r2SCAN run on triclinic Ce3EuErN5 (space group P-1, No. 2) (remark: 4f moments left out) finished: Fermi-level spin polarization magnitude = 79 %, energy advantage of parallel spin alignment over the best alternative arrangement = 4 meV per magnetic atom
r2SCAN run on orthorhombic LaCoHf2N4 (space group Cmcm, No. 63) (remark: the magnetic order is undecided) finished: Fermi-level spin polarization magnitude = 80 %